DFT results

[r2SCAN with semicore states] a-InGaO (In:Ga = 3:1), O atom (bonded to 2 In and 1 Ga at 1.85 to 2.20 Å), defect-free quenched configuration #3 (remark: such values missed their lab check; a learned potential made the glass): ¹⁷O quadrupolar coupling constant C_Q = 4.82 MHz